{"formula": "Nb2WMo", "sg": "Fm-3m", "xc": "HSE06 hybrid DFT", "c44 [GPa]": 46.91, "ν (Hill average)": 0.371, "longitudinal acoustic velocity (polycrystalline average) [km s⁻¹]": 5.381, "transverse sound velocity v_t of the polycrystalline aggregate [km s⁻¹]": 2.437, "elastic Debye temperature θ_D [K]": 321.2}
{"formula": "WZ InP", "case": "-2.4% [11-20] uniaxial strain", "xc": "MACE-MPA-0 (machine-learned potential)", "lowest zone-centre optic mode frequency (negative when imaginary) [cm⁻¹]": 58.72}
{"formula": "211 MAX phase Ti2AlC", "xc": "TM", "DOS within ~0.2 eV of E_F [states/eV per atom]": 0.359}
{"formula": "FrCsAgTlCl6", "sg": "F-43m", "xc": "DFT (PBEsol)", "bulk modulus B [GPa]": 33}
{"formula": "LiCo2Si", "sg": "Fm-3m, cubic", "case": "in the MnCo2Si lattice", "xc": "r2SCAN-L", "calculated band gap [eV]": 0.0}
{"formula": "MgCd2SeTe2", "sg": "Cm, monoclinic", "xc": "DFT (PBEsol)", "bulk modulus B [GPa]": 43}
{"formula": "NbIr3", "sg": "Pm-3m", "xc": "optB88-vdW", "remark": "without LO-TO splitting", "top zone-centre optical mode [cm⁻¹]": 163}
{"formula": "RbInSnBr6", "sg": "P312, trigonal", "xc": "HSE06 hybrid DFT", "calculated lowest direct band-gap energy E_dir [eV]": 3.168}